Computed values

Q: What does DFT-HSE06 give for yavapaiite-type SrGeP₂O₈ [C2/m]?
A: The theoretical maximum gap around the Fermi energy is 6.476 eV and the theoretical E_LUMO − E_HOMO is 6.476 eV.

Task: estimate the DFT-HSE06 result for In_Al⁰ (site 3 of 3) in InGaAl₃Sb₅ [Imm2] (50-atom cell).
Answer: theoretical maximum gap around the Fermi energy 1.237 eV and theoretical E_LUMO − E_HOMO 1.237 eV